| crystal | system | functional | remark | ¹⁷O quadrupole coupling C_Q (eQV_zz/h) [MHz] | electric field gradient asymmetry parameter |
|---|---|---|---|---|---|
| amorphous InGaZnO4 quenched at 3 K/ps | O atom (bonded to 2 In and 1 Ga; 3.39 Å from the defect) at an O vacancy (charge +2; the missing O was bonded to 2 In and 1 Zn; nearest metals In at 2.2 Å, Zn at 2.5 Å, Ga at 2.9 Å, In at 3.4 Å and Zn at 3.5 Å) | r2SCAN | such values missed their lab check; a learned potential made the glass; the sign means little, as η is near 1 | -4.04 | 0.92 |